Computed values

Ti2Si3C5 (Cm) was studied in r²SCAN, where its mean atomic volume equals 11.4 Å³ per atom.
Within r2SCAN+rVV10, the (11-20) face of CrAuTe2 (No. 166) (3.9 Å thick) is found to have a DOS within ~0.2 eV of EF of 0.305 states/eV per atom, a spin polarization around the Fermi energy of 100 % and a highest spin magnetic moment among all atomic sites of 3.434 μ_B.